ZrSSe, freestanding sheet, bilayer, 0° twist, S atop Zr by PBE+D3(BJ) (remark: doubtful) -> electron affinity χ 5.36 eV
PtS<sub>2</sub>, freestanding sheet, parallel bilayer, S-on-S stacking by rev-vdW-DF2 -> electron affinity χ 4.79 eV